DFT-r2SCAN run on Co substituting for Rh at the Σ3 (112)[1-10] symmetric tilt grain boundary in CsCl-type RhAl, substituting for Rh 1.4 Å from the boundary plane, one solute atom per 0.87 nm² (remark: not checked against measurements) finished: segregation energy relative to a substitutional site in bulk RhAl (negative = favorable segregation) = -0.17 eV